First-principles data

1. monoclinic rubidium tellurite (Rb2TeO3) (C2/m, monoclinic): PBE0 computed Eg^dir 5.72 eV, ρ 3.99 g/cc, formation energy with respect to competing phases 10 meV per atom
2. hexagonal Cd2InNi3 (P6/mmm, hexagonal): DFT-r2SCAN magnetization M 0.0 μB per atom
3. Hf2MoAl3 (P63/mmc), (10-11) surface: DFT-r2SCAN surface energy γ 2.1 J m⁻²
4. monoclinic BaS4Sn3 (Pm, monoclinic): Boltzmann equation in r2SCAN+rVV10 r2SCAN BTE coherent share of κ_lat at 300 K 13.69 %, κL,max/κL,min at 300 K (r2SCAN, BTE) 1.74, κ_lat along the lowest-conductivity axis (T = 300 K, BTE, r²SCAN) 0.90 W/(m K), r2SCAN Boltzmann-equation mean phonon linewidth relative to frequency at 300 K 5.37 %, mean κ_lat at T = 300 K obtained by solving the phonon Boltzmann equation with r2SCAN force constants 1.16 W/(m K)
5. monoclinic Cr3Rb2Te6 (C2/m, monoclinic): DFT-r2SCAN (remark: the magnetic order is undecided) magnetization M 0.8 μB per atom
6. orthorhombic Hf3N4Sc (Cmmm, orthorhombic): DFT-r2SCAN ΔHf -2.0 eV atom⁻¹
7. trigonal ordered Mg0.2Zn0.8S (P3m1, trigonal): r2SCAN, quasi-harmonic to first order r2SCAN-calculated mean Grüneisen constant at 300 K 0.69, r2SCAN thermal pressure coefficient at 300 K 1.27 MPa/K
8. HfNF (P21/c): DFT-r2SCAN orientationally averaged coefficient of linear thermal expansion αL at 300 K from fully quasiharmonic r²SCAN calculations 8.1 ppm/K, fraction of the positive contribution to thermal expansion canceled by modes with negative Grüneisen parameters at 300 K (r2SCAN) 2 %, minimum eigenvalue of the thermal expansion tensor at T = 300 K calculated with r2SCAN -15.2 ppm/K, largest principal value of the r²SCAN thermal expansion tensor at 300 K 29.3 ppm/K
9. monoclinic As3Be2Ge2P (C2, monoclinic): DFT-HSE06 computed Eg^dir 1.69 eV, ρ 4.55 g/cc, formation energy with respect to competing phases 4 meV per atom
10. monoclinic As3Mg2PSn2 (C2, monoclinic), temperature: 900, bands: hse06, carriers: electrons, doping: 19: AMSET without the carriers' screening of phonons (r2SCAN's bands fitted to HSE06's, with spin-orbit coupling) relative contribution of polar optical phonons to electron scattering in the pure crystal at 900 K 93 %, 1/τ_POP (electrons, pure crystal, 900 K) 41.2 per ps, electrical conductivity at an electron concentration of 10¹⁹ cm⁻³ and 900 K (AMSET) 253 S/cm, n-type Seebeck coefficient S (10¹⁹ cm⁻³, 900 K, AMSET) -190 uV/K
11. tetragonal MnO20Ru4Sr10 (I4/mmm, tetragonal): DFT-r2SCAN compression modulus 142 GPa
12. orthorhombic GaNiTb (Pnma, orthorhombic): r2SCAN with the coupling to phonons linear specific heat coefficient at the r2SCAN level 6.45 mJ/(mol K²)
13. YAP (yttrium monoaluminate), temperature: 300: DFT-r2SCAN κL along the highest-κ direction at 300 K (r2SCAN, BTE) 12.31 W/(m K), isotope-pure κph at T = 300 K, averaged over directions (BTE, r2SCAN) 11.33 W/(m K), 4ph scattering rate Γ_4ph normalised by the total rate for heat-carrying modes at 300 K (BTE with r2SCAN force constants) 3.2 %, r2SCAN BTE mean free path Λ50 at 50% thermal conductivity accumulation at 300 K 80.8 nm, aa component of the lattice thermal conductivity tensor at 300 K (BTE with r2SCAN force constants) 9.72 W/(m K), lattice thermal conductivity along the b axis at 300 K (BTE, r2SCAN) 12.31 W/(m K) [observed: thermal conductivity = 11 W/(m K) (orthorhombic, single crystal, 300 K, undoped)]
14. cubic RhSiV6 (Pm-3, cubic): r2SCAN+rVV10 computed Eg 0.0 eV
15. orthorhombic BiCZr3 (Cmcm, orthorhombic): Ziman's formula (on r2SCAN's electron-phonon coupling, with PBEsol's spin-orbit correction) r2SCAN phonon-limited temperature coefficient of resistivity α at 300 K with any correction for spin-orbit coupling 0.378 % per K
16. orthorhombic Al3Nb12Ta(122) surface (Pmmm, orthorhombic): DFT-r2SCAN surface energy γ 2.3 J m⁻²
17. cubic AlFeNb6 (Pm-3, cubic): DFT-r2SCAN shear elastic modulus 81 GPa, elastic modulus (E) 209 GPa
18. trigonal Ca2RhZn6 (P-3m1, trigonal): DFT-r2SCAN ω_max(Γ) without LO-TO splitting 225 cm-1, minimum optical vibrational frequency 88 cm-1, in-phase vibration frequency of Ca and its periodic replicas 180.2 cm-1
19. monoclinic CCrV3 (C2/m, monoclinic): DFT-r2SCAN mean atomic volume 12 Å³/atom
20. orthorhombic AlSbTeZn (Pmn21, orthorhombic), temperature: 300, mass of: Zn, mass: 27.0: Boltzmann equation in the hybrid HSE06, with Zn's mass set to 27 wave-like tunneling fraction of κL at 300 K from the HSE06 Boltzmann transport equation with one element's atomic mass altered 0.31 %, four-phonon scattering fraction for heat-carrying phonons at 300 K (BTE, HSE06, one element's mass changed) 15.5 %, Λ50% of κL accumulation (300 K, BTE, HSE06, one element's mass changed) 236.0 nm, κL along a at 300 K (HSE06 BTE, one element's mass changed) 23.22 W/(m K), lattice thermal conductivity along the b axis at 300 K from the Boltzmann transport equation in HSE06 with the atomic mass of one element changed 21.80 W/(m K), HSE06 phonon thermal conductivity in the c direction at 300 K from the Boltzmann transport equation with the mass of one atomic species changed 21.28 W/(m K)
21. tetragonal FeO6SbTi (P42nm, tetragonal): r2SCAN+U ρ 5.44 g/cc, formation energy with respect to competing phases 6 meV per atom
22. Mg2C3 (C2/m): TASK computed Eg,dir^TASK − Eg,fund^TASK 0.94 eV
23. monoclinic Ba2O3Zn (C2/c, monoclinic): DD-r2SCANH with spin-orbit coupling DD-r2SCANH minimum direct gap minus fundamental gap 0.02 eV
24. orthorhombic ordered Mg0.5Cd0.5Se (Pna21, orthorhombic): DFT-HSE06 computed Eg 2.6 eV